{"formula": "Sr2ZnBiAs", "sg": "Cmc21", "xc": "GGA-PBEsol", "volume [Å³ per atom]": 30}
{"formula": "lithium zinc phosphate (LiZnPO4)", "sg": "I-4, #82", "xc": "HSE06+BSE", "binding energy of the lowest direct exciton [eV]": 1.387, "energy of the lowest bright exciton [eV]": 5.769, "refractive index at 589 nm with excitons": 1.651}
{"formula": "TiPdPtGa", "sg": "F-43m", "xc": "r²SCAN+SOC", "density of states within about 0.2 eV of the Fermi level [states/eV per atom]": 0.719}
{"formula": "LiBa2CuSb2", "sg": "P-6m2, #187", "xc": "LDA", "calculated band gap [eV]": 0.2}